At the PBEsol level, PdPt5Ge3 in Amm2 shows a bulk modulus B0 of 209 GPa.